Q: What does DFT-r2SCAN give for hexagonal Nb2VAlB8 (niobium vanadium aluminum boride) [P6/mmm, No. 191]?
A: The volume is 9 Å³ per atom.

Task: estimate the HSEsol result for cubic F1 N1 Sr2 [Fd-3m, No. 227].
Answer: volume 18 Å³ per atom

Task: estimate the r2SCAN+rVV10 result for hexagonal LuF3 (lutetium fluoride) [P63/m, No. 176].
Answer: volume 12 Å³ per atom

Task: estimate the DFT-r2SCAN result for orthorhombic Eu2Ru3IrAs4 (europium ruthenium iridium arsenide) [C222, No. 21].
Answer: volume 19 Å³ per atom

Q: What does DFT-r2SCAN give for tetragonal CsMnFeSb2 (cesium manganese iron antimonide) [P42/mmc, No. 131]?
A: The volume is 31 Å³ per atom.

Task: estimate the DFT-r2SCAN result for NiCr2S4 [I41/amd].
Answer: volume 17 Å³ per atom

Task: estimate the DFT-r2SCAN result for rhombohedral Ac2 Ba1 Ge2 O8 [R-3m, No. 166].
Answer: volume 15 Å³ per atom

Task: estimate the DFT-r2SCAN result for triclinic Mg3Fe3Ti2O12 (magnesium iron titanium oxide) [P1, No. 1].
Answer: volume 10 Å³ per atom

Task: estimate the DFT-r2SCAN result for monoclinic Fe1 Ge1 Mg2 O6 [Cc, No. 9].
Answer: volume 11 Å³ per atom

Q: What does r2SCAN+D4 give for P4TeS4 [P1]?
A: The volume is 27 Å³ per atom.

Task: estimate the DFT-r2SCAN result for triclinic Na6 O7 Si2 [P1, No. 1].
Answer: volume 14 Å³ per atom

Q: What does DFT-r2SCAN give for Mg2ScCr3S8 [R-3m]?
A: The volume is 20 Å³ per atom.